Calculated properties

formula; space group; case; theory; remark; isotropic HFCC of ²⁹Si [MHz]; anisotropic HF interaction constant b for ²⁹Si (defined by A∥ = a + 2b) [MHz]
silicon; -; substitutional aluminum dopant neighboring a substitutional aluminum dopant, charge -1, spin 1/2, about D3d symmetry, nucleus: Si with 4 Si at 2.35 to 2.36 Å, 5.86 Å from the atom with the most spin, mean of 6 alike; r²SCAN on HSE06 geometries; the isotropic part lacks core polarization; -8.38; -1.50
4H-SiC; P63mc; O on C's site next to a vacancy of C, 4H polytype, charge +1, spin 1/2, on the hexagonal site of C and the quasi-cubic site of C, about Cs symmetry, nucleus: Si with 3 C at 1.87 to 1.91 Å and 1 Si at 2.62 Å, with the most spin, mean of 2 alike; HSE06 hybrid DFT; the isotropic part lacks core polarization; -221; -30.1
beta-silicon nitride; -; gold atom occupying a silicon lattice site, charge +1, spin 1, about C1 symmetry, nucleus: Si with 4 N at 1.70 to 1.77 Å, 1.77 Å from the atom with the most spin; r²SCAN on HSE06 geometries; the isotropic part lacks core polarization; 8.06; -0.28
disilicon dinitride oxide; #36; antisite oxygen on the nitrogen sublattice neighboring the silicon vacancy, charge 0, spin 1/2, about C1 symmetry, nucleus: Si with 1 O at 1.62 Å and 3 N at 1.70 to 1.89 Å, 3.08 Å from the atom with the most spin; DD-PBE0 on HSE06 geometries; the isotropic part lacks core polarization; -25.5; -3.39
alpha-quartz silicon dioxide; -; carbon atom occupying a silicon lattice site neighboring a phosphorus atom occupying a silicon lattice site, charge 0, spin 1/2, about C1 symmetry, nucleus: Si with 4 O at 1.61 to 1.62 Å, 2.89 Å from the atom with the most spin; r²SCAN on HSE06 geometries; "this charge is never the stable one; the isotropic part lacks core polarization"; -11.2; -1.96
zinc-blende SiGe; F-43m; vacancy of Si next to interstitial H, an ordered alloy, charge -2, spin 1/2, about Cs symmetry, nucleus: Si with 4 Ge at 2.40 Å, 6.19 Å from the atom with the most spin, mean of 2 alike; DD-PBE0 on HSE06 geometries; the isotropic part lacks core polarization; -7.38; -0.97